First-principles data

In the lab, SiO2 (amorphous) shows an electron mass of 0.5 m_e (film, tunnelling effective mass, thermally grown thin oxide, Fowler-Nordheim tunnelling). Within r2SCAN, SiO$_2$ (C2/m) is found to have a mean electron mass of 0.66 m_e.